Calculated properties

We ran binary-encounter-Bethe (BEB) theory on G0W0 levels//ωB97X-D3(BJ) on gaseous MoCl(OEt) (name: chloro(ethoxo)molybdenum) (remark: not checked against measurements) and found that its σ_ion (total, electron impact, 50 eV) is 16.3 Å², its σ_ion (total, electron impact, 70 eV) is 17.1 Å², its σ_ion (total, electron impact, 100 eV) is 16.6 Å², its σ_ion (total, electron impact, 200 eV) is 13.2 Å², its σ_ion (total, electron impact, 500 eV) is 7.75 Å² and its σ_ion (total, electron impact, 1000 eV) is 4.70 Å².

When the band of the bend of OH bonded to Si (mixed with the Si-O stretch of OH bonded to Si; motion of the slab's own bonds; the lower in wavenumber of 2 such; 2 modes per cell) at the reacting site before the step Zn-O-H* + HfCl4 → Zn-O-HfCl3* + HCl (earlier: ZnMe2 binds at O-H and loses Me as CH4, then H2O replaces the grafted group's Me with OH, releasing CH4) on α-cristobalite SiO2(101) with 4.9 single silanols per nm² (1.6 nm² cell) is calculated with r2SCAN+rVV10, the relative weight of the specified vibration in the band is 61 %.

We ran r2SCAN on vacancy-mediated migration of Ge in hexagonal molybdenum phosphide (MoP) (P-6m2) (on Mo's site, paired with a vacancy of Mo, rich limits set by the pure elements or spontaneous vacancies, ignoring other compounds) (remark: this method missed its lab check; a structure wasn't relaxed in its final electronic state; an upper bound; diffusion in real samples may be far faster) and found that its Mo-rich activation energy for diffusion via equilibrium vacancies is 5.73 eV and its P-rich activation energy for diffusion via equilibrium vacancies is 4.32 eV.

We ran HSE06 on nitrogen incorporated in place of oxygen in an amorphous In-Zn-O network (In-to-Zn ratio of 1 to 2) (at an O site originally bonded to Zn at 2.00 Å, In at 2.08 Å, Zn at 2.09 Å, In at 2.09 Å) (remark: a learned potential made the glass; not checked against measurements, and a related check on crystals missed; a single hole may be bound too weakly; one site in one model; may include the glass's own relaxation; includes a lasting rearrangement of the glass; a lower form of another sort isn't counted) and found that its correlation energy U is -0.94 eV.